Calculated properties

Crystal & Space group & System & Theory & Remark & E$_{surf}$ [J m⁻²] \\
\hline
C15 LaMg$_{2}$ & Fd$\bar{3}$m, #227 & (110) surface & r²SCAN & - & 0.9 \\
TmS2 & P4/nmm & (112) surface & r2SCAN+rVV10 & perhaps lowered by a distortion & 0.8 \\
TiSi$_{3}$C$_{4}$ & P3m1, #156 & (11$\bar{2}$2) surface & r²SCAN & may be polar & 2.7 \\
La$_{4}$Ti$_{3}$O$_{12}$ & P31c, #159 & (11$\bar{2}$1) surface & r²SCAN & - & 1.1 \\
In$_{3}$GeO$_{6}$ & Ia$\bar{3}$, #206 & (211) surface & r²SCAN & perhaps lowered by a distortion & 0.5 \\
LiZnGa & P6$_{3}$/mmc, #194 & (10$\bar{1}$3) surface & r²SCAN & - & 0.7 \\
NaVCl6 & C2/c & (111) surface & r2SCAN+rVV10 & perhaps lowered by a distortion & 0.2 \\
ZnGa$_{2}$SiN$_{4}$ & I$\bar{4}$2m, #121 & (110) surface & r²SCAN & - & 2.2 \\